Calculated properties

(0001) face of ruthenium with 25% of its hcp hollows filled by oxygen in a 2×2 superstructure, C atom (bonded to 2 H and 2 C; one of 2 alike) of intact adsorbed BuSH, surface coverage 0.99 nm⁻² / r2SCAN ΔSCF on r2SCAN+rVV10 geometries (remark: not checked against measurements) / initial-state part of the C 1s shift (relative to C bonded to 2 H and 2 C in gaseous BuSH, 1.52 and 1.53 Å from its heavy neighbours, after adding the adsorbate-free surface's work function) 0.95 eV